{"compound": "Ni14SiP", "space_group": "P4/mmm", "method": "r2SCAN meta-GGA", "plasma frequency [eV]": 3.64, "rms Fermi velocity [×10⁵ m/s]": 2.01, "resistivity times mean free path [×10⁻¹⁶ Ω m²]": 10.1, "lowest plasma frequency [eV]": 3.51, "highest plasma frequency [eV]": 3.70, "resistivity times mean free path along best axis [×10⁻¹⁶ Ω m²]": 9.71}
{"compound": "Hf-Rh-Al compound HfRh2Al5", "space_group": "I4/mmm", "method": "r2SCAN meta-GGA", "plasma frequency [eV]": 3.59, "rms Fermi velocity [×10⁵ m/s]": 3.83, "resistivity times mean free path [×10⁻¹⁶ Ω m²]": 16.7, "lowest plasma frequency [eV]": 2.64, "highest plasma frequency [eV]": 3.98, "resistivity times mean free path along best axis [×10⁻¹⁶ Ω m²]": 14.0}
{"compound": "MoPt2GeSi2", "space_group": "Pmc21", "method": "r2SCAN meta-GGA", "plasma frequency [eV]": 3.54, "rms Fermi velocity [×10⁵ m/s]": 6.17, "resistivity times mean free path [×10⁻¹⁶ Ω m²]": 25.4, "lowest plasma frequency [eV]": 2.40, "highest plasma frequency [eV]": 4.18, "resistivity times mean free path along best axis [×10⁻¹⁶ Ω m²]": 20.0}
{"compound": "Ba-Sr-Ag compound Ba3SrAg", "space_group": "Cm", "method": "r2SCAN meta-GGA", "plasma frequency [eV]": 1.32, "rms Fermi velocity [×10⁵ m/s]": 2.15, "resistivity times mean free path [×10⁻¹⁶ Ω m²]": 68.2, "lowest plasma frequency [eV]": 1.14, "highest plasma frequency [eV]": 1.51, "resistivity times mean free path along best axis [×10⁻¹⁶ Ω m²]": 51.2}
{"compound": "CaPtSb", "space_group": "Pnma", "method": "r2SCAN meta-GGA", "plasma frequency [eV]": 3.89, "rms Fermi velocity [×10⁵ m/s]": 5.59, "resistivity times mean free path [×10⁻¹⁶ Ω m²]": 19.3, "lowest plasma frequency [eV]": 3.19, "highest plasma frequency [eV]": 4.71, "resistivity times mean free path along best axis [×10⁻¹⁶ Ω m²]": 12.6}
{"compound": "Mg-Ga compound MgGa2", "space_group": "Cmmm", "method": "r2SCAN meta-GGA", "plasma frequency [eV]": 8.84, "rms Fermi velocity [×10⁵ m/s]": 12.8, "resistivity times mean free path [×10⁻¹⁶ Ω m²]": 8.48, "lowest plasma frequency [eV]": 8.63, "highest plasma frequency [eV]": 8.96, "resistivity times mean free path along best axis [×10⁻¹⁶ Ω m²]": 8.30}
{"compound": "Y3MgPd3", "space_group": "Cmcm", "method": "r2SCAN meta-GGA", "plasma frequency [eV]": 3.34, "rms Fermi velocity [×10⁵ m/s]": 3.93, "resistivity times mean free path [×10⁻¹⁶ Ω m²]": 18.7, "lowest plasma frequency [eV]": 2.11, "highest plasma frequency [eV]": 4.53, "resistivity times mean free path along best axis [×10⁻¹⁶ Ω m²]": 11.0}
{"compound": "LaSc2NiRh2Sn3", "space_group": "Amm2", "method": "r2SCAN meta-GGA", "plasma frequency [eV]": 3.10, "rms Fermi velocity [×10⁵ m/s]": 4.05, "resistivity times mean free path [×10⁻¹⁶ Ω m²]": 22.7, "lowest plasma frequency [eV]": 2.13, "highest plasma frequency [eV]": 4.35, "resistivity times mean free path along best axis [×10⁻¹⁶ Ω m²]": 12.1}
{"compound": "CrNi4", "space_group": "I4/m", "method": "r2SCAN meta-GGA", "plasma frequency [eV]": 2.82, "rms Fermi velocity [×10⁵ m/s]": 1.55, "resistivity times mean free path [×10⁻¹⁶ Ω m²]": 10.4, "lowest plasma frequency [eV]": 2.81, "highest plasma frequency [eV]": 2.84, "resistivity times mean free path along best axis [×10⁻¹⁶ Ω m²]": 10.1}
{"compound": "Nb-Ru-Rh-Zn compound NbRuRhZn", "space_group": "F-43m", "method": "r2SCAN meta-GGA", "plasma frequency [eV]": 1.80, "rms Fermi velocity [×10⁵ m/s]": 4.20, "resistivity times mean free path [×10⁻¹⁶ Ω m²]": 69.1}
{"compound": "Zr-Ta compound Zr3Ta", "space_group": "Cmcm", "method": "r2SCAN meta-GGA", "plasma frequency [eV]": 3.84, "rms Fermi velocity [×10⁵ m/s]": 3.92, "resistivity times mean free path [×10⁻¹⁶ Ω m²]": 14.2, "lowest plasma frequency [eV]": 3.67, "highest plasma frequency [eV]": 4.14, "resistivity times mean free path along best axis [×10⁻¹⁶ Ω m²]": 11.8}
{"compound": "Mo3Ir", "space_group": "Pm-3n", "method": "r2SCAN meta-GGA", "plasma frequency [eV]": 4.42, "rms Fermi velocity [×10⁵ m/s]": 3.24, "resistivity times mean free path [×10⁻¹⁶ Ω m²]": 9.10}
{"compound": "Ca2PtIn3", "space_group": "P63/mmc", "method": "r2SCAN meta-GGA", "plasma frequency [eV]": 3.80, "rms Fermi velocity [×10⁵ m/s]": 6.23, "resistivity times mean free path [×10⁻¹⁶ Ω m²]": 22.5, "lowest plasma frequency [eV]": 3.50, "highest plasma frequency [eV]": 3.94, "resistivity times mean free path along best axis [×10⁻¹⁶ Ω m²]": 22.2}
{"compound": "Ru6Ga5Sb", "space_group": "Immm", "method": "r2SCAN meta-GGA", "plasma frequency [eV]": 5.97, "rms Fermi velocity [×10⁵ m/s]": 5.10, "resistivity times mean free path [×10⁻¹⁶ Ω m²]": 8.79, "lowest plasma frequency [eV]": 5.68, "highest plasma frequency [eV]": 6.21, "resistivity times mean free path along best axis [×10⁻¹⁶ Ω m²]": 8.44}
{"compound": "Y-Hf-Zn compound YHfZn17", "space_group": "R3m", "method": "r2SCAN meta-GGA", "plasma frequency [eV]": 4.03, "rms Fermi velocity [×10⁵ m/s]": 7.07, "resistivity times mean free path [×10⁻¹⁶ Ω m²]": 22.4, "lowest plasma frequency [eV]": 3.98, "highest plasma frequency [eV]": 4.14, "resistivity times mean free path along best axis [×10⁻¹⁶ Ω m²]": 22.3}
{"compound": "Mg-Ag-Ga compound Mg6Ag5Ga", "space_group": "Cmmm", "method": "r2SCAN meta-GGA", "plasma frequency [eV]": 6.67, "rms Fermi velocity [×10⁵ m/s]": 10.9, "resistivity times mean free path [×10⁻¹⁶ Ω m²]": 12.6, "lowest plasma frequency [eV]": 6.14, "highest plasma frequency [eV]": 7.10, "resistivity times mean free path along best axis [×10⁻¹⁶ Ω m²]": 11.2}
{"compound": "strontium palladium aluminum silicide Sr2Pd3Al4Si", "space_group": "P-4m2", "method": "r2SCAN meta-GGA", "plasma frequency [eV]": 4.46, "rms Fermi velocity [×10⁵ m/s]": 5.54, "resistivity times mean free path [×10⁻¹⁶ Ω m²]": 14.7, "lowest plasma frequency [eV]": 1.96, "highest plasma frequency [eV]": 5.29, "resistivity times mean free path along best axis [×10⁻¹⁶ Ω m²]": 10.6}
{"compound": "Y-Sc-Pd compound YSc2Pd9", "space_group": "P4/mmm", "method": "r2SCAN meta-GGA", "plasma frequency [eV]": 4.33, "rms Fermi velocity [×10⁵ m/s]": 4.56, "resistivity times mean free path [×10⁻¹⁶ Ω m²]": 14.4, "lowest plasma frequency [eV]": 3.98, "highest plasma frequency [eV]": 4.49, "resistivity times mean free path along best axis [×10⁻¹⁶ Ω m²]": 13.9}
{"compound": "strontium lanthanum nickel boride SrLaNi8B2", "space_group": "P6/mmm", "method": "r2SCAN meta-GGA", "plasma frequency [eV]": 3.04, "rms Fermi velocity [×10⁵ m/s]": 3.78, "resistivity times mean free path [×10⁻¹⁶ Ω m²]": 20.9, "lowest plasma frequency [eV]": 2.08, "highest plasma frequency [eV]": 4.36, "resistivity times mean free path along best axis [×10⁻¹⁶ Ω m²]": 10.3}
{"compound": "magnesium gallium germanide Mg2Ga4Ge", "space_group": "I4/mmm", "method": "r2SCAN meta-GGA", "plasma frequency [eV]": 4.88, "rms Fermi velocity [×10⁵ m/s]": 8.97, "resistivity times mean free path [×10⁻¹⁶ Ω m²]": 20.4, "lowest plasma frequency [eV]": 2.93, "highest plasma frequency [eV]": 5.60, "resistivity times mean free path along best axis [×10⁻¹⁶ Ω m²]": 16.2}
{"compound": "Zr-Al compound ZrAl", "space_group": "Pbcm", "method": "r2SCAN meta-GGA", "plasma frequency [eV]": 2.25, "rms Fermi velocity [×10⁵ m/s]": 2.65, "resistivity times mean free path [×10⁻¹⁶ Ω m²]": 27.4, "lowest plasma frequency [eV]": 1.81, "highest plasma frequency [eV]": 2.95, "resistivity times mean free path along best axis [×10⁻¹⁶ Ω m²]": 16.7}
{"compound": "LaRuSbO", "space_group": "P4/nmm", "method": "r2SCAN meta-GGA", "plasma frequency [eV]": 2.40, "rms Fermi velocity [×10⁵ m/s]": 3.94, "resistivity times mean free path [×10⁻¹⁶ Ω m²]": 34.8, "lowest plasma frequency [eV]": 0.29, "highest plasma frequency [eV]": 2.93, "resistivity times mean free path along best axis [×10⁻¹⁶ Ω m²]": 23.3}
{"compound": "titanium phosphide TiP2", "space_group": "Pnma", "method": "r2SCAN meta-GGA", "plasma frequency [eV]": 2.04, "rms Fermi velocity [×10⁵ m/s]": 3.54, "resistivity times mean free path [×10⁻¹⁶ Ω m²]": 45.3, "lowest plasma frequency [eV]": 1.70, "highest plasma frequency [eV]": 2.25, "resistivity times mean free path along best axis [×10⁻¹⁶ Ω m²]": 37.5}
{"compound": "lanthanum platinum silicide La2PtSi3", "space_group": "P6/mmm", "method": "r2SCAN meta-GGA", "plasma frequency [eV]": 2.98, "rms Fermi velocity [×10⁵ m/s]": 3.95, "resistivity times mean free path [×10⁻¹⁶ Ω m²]": 22.6, "lowest plasma frequency [eV]": 2.91, "highest plasma frequency [eV]": 3.12, "resistivity times mean free path along best axis [×10⁻¹⁶ Ω m²]": 20.4}